formula; symmetry; case; method; density of states within about 0.4 eV of the Fermi level [states/eV per atom]
Mg5Pd6Sn; P2/m; Li substituting for Pd (next to 7 Mg, 6 Pd and 1 Sn), 1 in 12; WC; 0.366